{"formula": "the gas-phase reaction CHF3 → CF2 + HF", "xc": "PBE0-D3(BJ)", "remark": "not checked against measurements", "molar reaction enthalpy at 298 K [kJ mol⁻¹]": 251.6, "reaction entropy at 298 K and 1 bar [J/(mol K)]": 155}
{"formula": "InGaZnO4 (R3m) with Al on 25% of the Ga sites (3.1×10²¹ cm⁻³)", "case": "crystal with Ga and Zn in separate layers, periodic array of neutral dopants, at the undoped r2SCAN lattice, no spin-orbit coupling", "xc": "LAK on r2SCAN geometries", "remark": "not checked against measurements", "computed band gap of the pristine host [eV]": 1.981, "computed gap between occupied and unoccupied bands of the doped supercell at the sampled k-points [eV]": 2.113}
{"formula": "H adatom on Ir(211) precovered with 14.6 F atoms per nm²", "case": "1.09 nm² cell", "xc": "rev-vdW-DF2", "remark": "the layer has a lower arrangement that the search missed", "Bader net charge Q_ads [e]": -0.01, "ΔWF on adsorption [eV]": 0.02, "maximum harmonic vibrational wavenumber of the adsorbate [cm^-1]": 1546}
{"formula": "α-cristobalite SiO2 (101) with silanol number α_OH = 4.9 nm⁻² (single silanols)", "case": "C atom (in C12H34HfN4; bonded to 3 H and C; one of 4 alike) of reacted Hf(NEtMe)4 (turned into C12H34HfN4 (with H2 from the slab, on O)), coverage 0.61 per nm²", "xc": "r2SCAN+rVV10", "remark": "other products may be lower", "carbon–hydrogen bond length [Å]": 1.09, "bonded C–C distance [Å]": 1.53, "vertical offset Δz from the highest non-H atom of the pre-adsorption surface [Å]": 4.3}